La1 Zn2 (Imma) by DFT (r2SCAN) -> F_vib(50 K) 19 meV per atom, F_vib(100 K) 13 meV per atom, F_vib(200 K) -15 meV per atom, F_vib(298 K) -54 meV per atom, F_vib(600 K) -219 meV per atom, F_vib(1000 K) -497 meV per atom